Calculated properties

Ta2Zn3Al14Si (R-3m) by r2SCAN, from the optical spectrum -> plasma energy of the free electrons 4.47 eV
Ir<sub>2</sub>B<sub>3</sub> (#194), wavelength: 633, thickness: 10 by r2SCAN, from the optical spectrum -> plasma energy of the free electrons 4.69 eV
La4NdO3 (P63/mmc) by r2SCAN, from the optical spectrum -> plasma energy of the free electrons 2.12 eV
AuInGa (#166) by r2SCAN, from the optical spectrum -> plasma energy of the free electrons 7.31 eV